| Formula | Case | Theory | Remark | Result |
|---|---|---|---|---|
| a-In-Zn-O (cation ratio In:Zn = 5:1) | O atom (bonded to 4 In; 3.07 Å from the defect) at an O vacancy holding one H (charge -1; as H on metal; the missing O was bonded to 4 In; nearest metals In at 1.7 Å, In at 2.4 Å, In at 2.4 Å, In at 2.8 Å and Zn at 3.4 Å) | r2SCAN | not checked against measurements; a learned potential made the glass; metals trap two of the electrons, and in HSE06 such forms are almost never as stable as charge +1; without the cell's charged background, about 0.2 eV higher per unit of positive charge; with the core hole its sign may differ | initial-state oxygen 1s core-electron binding energy minus its mean value in the film without defects 0.55 eV; initial-state chemical shift of the O 1s XPS binding energy from the same atom's defect-free value 0.04 eV |
| initially bare Si(100), with buckled dimers (p(2×2)), after adding 13.5 F per nm² | one impact of a neutral 25 eV Kr atom, incident along the normal, aimed at a point 0.1 Å from the highest Si atom, on a line that passes 1.30 Å from F 0.8 Å above the top and 1.50 Å from F 0.6 Å above the top, slab at 0 K, at the moment of the greatest force on the projectile | r2SCAN molecular dynamics | the slab is thin for this impact; one trajectory, not a mean | depth of the impinging particle referenced to the topmost atom of the host (positive downwards) -1.58 Å |